First-principles data

HSE06 gives Rb₃OsO₄(OH)₂ (space group #11) a largest sphere-integrated Os moment magnitude of 0.37 Bohr magnetons and a largest sphere-integrated O moment magnitude of 0.14 Bohr magnetons.

HSE06 predicts that Rb₄OsO₄ (space group #87) has a largest sphere-integrated Os moment magnitude of 0.86 Bohr magnetons and a largest sphere-integrated O moment magnitude of 0.14 Bohr magnetons.

HSE06 gives C₈H₄CuN₂O₄ (space group #62) a largest sphere-integrated Cu moment magnitude of 0.72 Bohr magnetons.

HSE06 predicts that Li₄BaCu₃F₁₂ (space group #204) has a largest sphere-integrated Cu moment magnitude of 0.81 Bohr magnetons.

HSE06 predicts that LiUSiO5 (space group C2/c) has a largest sphere-integrated U moment magnitude of 0.88 Bohr magnetons.

HSE06 gives Ag₆BiF₁₂ (space group #2) a largest sphere-integrated Ag moment magnitude of 0.59 Bohr magnetons and a largest sphere-integrated F moment magnitude of 0.14 Bohr magnetons.

HSE06 gives Ag₂NiFeF₇ (space group #74) a largest sphere-integrated Fe moment magnitude of 4.10 Bohr magnetons, a largest sphere-integrated Ni moment magnitude of 1.74 Bohr magnetons and a largest sphere-integrated F moment magnitude of 0.14 Bohr magnetons.

HSE06 predicts that Ba₂NiTaO₆ (space group #225) has a largest sphere-integrated Ni moment magnitude of 1.38 Bohr magnetons and a largest sphere-integrated O moment magnitude of 0.10 Bohr magnetons.

HSE06 predicts that Rb₃FeBr₅ (space group #72) has a largest sphere-integrated Fe moment magnitude of 3.53 Bohr magnetons.

HSE06 gives γ-manganese oxyhydroxide (space group #14) a largest sphere-integrated Mn moment magnitude of 3.32 Bohr magnetons.

HSE06 gives CrRhAsO₆ (space group #163) a largest sphere-integrated Cr moment magnitude of 2.30 Bohr magnetons and a largest sphere-integrated Rh moment magnitude of 0.43 Bohr magnetons.

HSE06 predicts that La3Cr2CmV2O12 (space group Pmm2) has a maximum magnitude of the sphere-integrated Cm moment of 6.56 Bohr magnetons, a largest sphere-integrated Cr moment magnitude of 2.38 Bohr magnetons and a largest sphere-integrated V moment magnitude of 1.46 Bohr magnetons.

HSE06 predicts that Tl6MnBr8 (space group Fm-3m) has a largest sphere-integrated Mn moment magnitude of 4.59 Bohr magnetons.

HSE06 predicts that Ni₃(P₂O₇)₂ (space group #1) has a largest sphere-integrated Ni moment magnitude of 1.80 Bohr magnetons and a largest sphere-integrated O moment magnitude of 0.46 Bohr magnetons.

HSE06 predicts that Y₃Fe₄GaO₁₂ (space group #122) has a largest sphere-integrated Fe moment magnitude of 4.04 Bohr magnetons.

HSE06 gives LiMnF4 (space group I41md) a largest sphere-integrated Mn moment magnitude of 3.29 Bohr magnetons.